| compound | space group | system | functional | remark | highest spin moment of any atom [Bohr magnetons] |
|---|---|---|---|---|---|
| Ir$_{4}$CoAl$_{5}$ intermetallic | P4/mmm | (110) surface, 8.4 Å film | DFT-LDA | doubtful | 0.002 |